Within PBEsol on r2SCAN geometries, the intrinsic stacking fault on (111) in BAs (F-43m) is found to have a fault energy per unit area of 30.5 mJ/m².
Within DFT-r2SCAN, the intrinsic stacking fault on (111) in a random zinc-blende GaAs0.75P0.25 alloy (without segregation) (remark: this method missed its lab check) is found to have a SFE of 49.3 mJ/m².
Within PBEsol on r2SCAN geometries, the intrinsic stacking fault (ISF) on (111) in Ir (Fm-3m, No. 225) (under 3% tensile strain along the plane's normal, counting the work against that constant stress) (remark: not checked against measurements) is found to have a fault energy per unit area of 350 mJ/m².
Within DFT-r2SCAN, the intrinsic stacking fault (ISF) on (111) in BN (F-43m, No. 216) (with 10×10²⁰ free holes per cm³) (remark: not checked against measurements) is found to have a fault energy per unit area of 202 mJ/m².
The intrinsic stacking fault (ISF) on (111) in ZnS (F-43m, No. 216) (with 10×10²⁰ free holes per cm³) was studied in DFT-r2SCAN (remark: not checked against measurements), where its fault energy per unit area equals 13.4 mJ/m².
The growth-type intrinsic stacking fault (I1) on (0001) in InP (P63mc, No. 186) was studied in LDA on r2SCAN geometries (remark: not checked against measurements), where its fault energy per unit area equals -13.5 mJ/m².
The superlattice extrinsic stacking fault (SESF) on (111) in Ir3Ta (Pm-3m, No. 221) (with a shift of 1/3[-1-12] on each of two neighbouring planes) was studied in RPBE on r2SCAN geometries (remark: the same calculation in r2SCAN missed its lab check), where its fault energy per unit area equals 54.0 mJ/m².
The coherent twin boundary on (111) in Cu (Fm-3m) was studied in RPBE on r2SCAN geometries (remark: not checked against measurements), where its fault energy per unit area equals 19.8 mJ/m².
Within RPBE on r2SCAN geometries, the hexagonal stacking inclusion, four layers thick, on (111) in Pt (Fm-3m, No. 225) (both faces together) (remark: not checked against measurements) is found to have a fault energy per unit area of 590 mJ/m².
The (110) antiphase domain boundary with a lateral shift in AlN (F-43m, No. 216) (after sliding sideways from the ideal structure) was studied in HSE06 on r2SCAN geometries (remark: not checked against measurements), where its fault energy per unit area equals 1113 mJ/m².
The shifted antiphase boundary on (110) in GaAs (F-43m) (after sliding sideways from the ideal structure) was studied in HSE06 on r2SCAN geometries (remark: not checked against measurements), where its fault energy per unit area equals 688 mJ/m².
The anti-phase boundary on the (110) plane in CuBe (Pm-3m, No. 221) (with a shift of 1/2[1-11]) was studied in RPBE on r2SCAN geometries (remark: the same calculation in r2SCAN missed its lab check), where its fault energy per unit area equals 287 mJ/m².
The coherent twin interface on the (111) plane in AlAs (F-43m, No. 216) (a rotation twin, with 2×10²⁰ free holes per cm³) was studied in LDA on r2SCAN geometries (remark: not checked against measurements), where its fault energy per unit area equals 7.1 mJ/m².
Within r2SCAN with an RPA correction, the (0001) intrinsic stacking fault with ...ABABCACA... stacking in CdS (P63mc, No. 186) is found to have a fault energy per unit area of 14.3 mJ/m².
The extrinsic stacking fault on (111) in Ru (Fm-3m) was studied in DFT-r2SCAN (remark: not checked against measurements), where its fault energy per unit area equals -430 mJ/m² and its unrelaxed fault energy equals -354 mJ/m².
Within HSE06 on r2SCAN geometries, the intrinsic stacking fault (ISF) on (111) in CdTe (F-43m, No. 216) (with 10×10²⁰ free electrons per cm³) (remark: not checked against measurements; the cell has little or no gap) is found to have a fault energy per unit area of 17.4 mJ/m².